First-principles data

| Crystal | Functional | Remark | Electronic reaction energy [eV] | Reaction free energy with each gas at 1 bar (200 °C) [eV] | Reaction free energy with each gas at 1 bar (300 °C) [eV] | Reaction free energy with each gas at 1 bar (400 °C) [eV] |
|---|---|---|---|---|---|---|
| reaction MoCl5(g) + 5/2 H2(g) → Mo(s) + 5 HCl(g) | RPBE//rev-vdW-DF2 | this method missed its lab check, putting depositions too far uphill | 0.49 | -0.52 | -0.73 | -0.94 |
| reaction RuOF4(g) + 3 HCOOH(g) → Ru(s) + 3 CO2(g) + H2O(g) + 4 HF(g) | RPBE//rev-vdW-DF2 | this method missed its lab check, putting depositions too far uphill | -4.94 | -7.50 | -8.00 | -8.51 |